Simulation summary

Q: What does r2SCAN+rVV10 give for BiB4O6(OH)3 (space group #2)?
A: The formation energy is -2.05 eV atom⁻¹.